We ran rev-vdW-DF2 on the loss of one H atom from adsorbed CNH to the Pt(111) surface, leaving CN* and H* and found that its N-H bond length in the transition state (breaking bond) is 1.48 Å, its ν_imag of the transition state (magnitude, slab frozen) is 1127 cm^-1, its Q_ads^TS (Bader, net) is -0.27 e and its change in forward activation energy on including zero-point energy is -0.15 eV.
When the reaction NH2* + O* → NH* + OH* on Si/Ti-terminated C54-TiSi2(131) (axes a < b < c) is calculated with rev-vdW-DF2 (remark: a much lower path may exist), the N-H bond length in the transition state (breaking bond) is 1.34 Å, the H–O distance in the transition state, forming bond is 1.20 Å, the ν_imag of the transition state (magnitude, slab frozen) is 1187 cm^-1, the Q_ads^TS (Bader, net) is -1.76 e and the change in forward activation energy on including zero-point energy is -0.17 eV.
When the elementary step NH3* → NH2* + H* on Ir(111) precovered with 1.9 cyclopentadienyl groups per nm² (1.61 nm² cell) is calculated with rev-vdW-DF2 (remark: the layer has a lower arrangement that the search missed), the N-H bond length in the transition state (breaking bond) is 1.63 Å, the ν_imag of the transition state (magnitude, slab frozen) is 824 cm^-1, the Q_ads^TS (Bader, net) is -0.14 e and the change in forward activation energy on including zero-point energy is -0.23 eV.